With LDA, we obtain for MnFe2Ga (Fm-3m) (remark: not the ground state) a net magnetic moment of 0.53 μB/atom.